First-principles data

When a monoclinic LiYO$_{2}$(110) slab [P2$_{1}$/c] is calculated with DFT (r2SCAN), the surface energy is 1.0 J/m².

We ran DFT (r2SCAN) on a CdIn$_{4}$As$_{4}$Se(11-26) slab [R3m] and found that its surface energy is 0.7 J/m².

When a MgAs$_{4}$(101) slab [P4$_{1}$2$_{1}$2] is calculated with r2SCAN+rVV10, the surface energy is 0.8 J/m².

We ran DFT (PBEsol) on a Hf$_{2}$Al(101) slab [I4/mcm] and found that its surface energy is 2.0 J/m².

When a calcium metavanadate(20-1) slab [C2/m] is calculated with DFT (r2SCAN), the surface energy is 0.4 J/m².

When a Pd$_{13}$Si$_{2}$(012) slab [P-1] is calculated with DFT (r2SCAN), the surface energy is 1.5 J/m².

When the (111) surface of Fe2TiAl [Fm-3m] is calculated with DFT (r2SCAN), the surface energy is 2.3 J/m².

When a PmAg$_{3}$Te$_{3}$(11-26) slab [R-3] is calculated with DFT (r2SCAN), the surface energy is 0.3 J/m².

We ran DFT (LDA) on the (20-1) surface of Bi3TeS6 [P21/m] and found that its surface energy is 0.3 J/m².

When a Sn$_{4}$As$_{3}$(10-17) slab [R-3m] is calculated with DFT (r2SCAN), the surface energy is 0.4 J/m².

When a stannite-type CuZn$_{2}$InS$_{4}$(102) slab is calculated with DFT (r2SCAN), the surface energy is 0.6 J/m².

When a schafarzikite-type zinc antimonite(110) slab is calculated with r2SCAN+rVV10, the surface energy is 0.4 J/m².